Computed values

HfV2N (P4/nmm, #129) was studied in PET-OMat-S (machine-learned potential) (remark: without LO-TO splitting), where its highest zone-center phonon equals 510 cm⁻¹. Within PBEsol, Mg2ZnBN3 (P63/mmc, #194) (-0.75% biaxial strain parallel to (0001)) is found to have a theoretical band gap of 0.90 eV.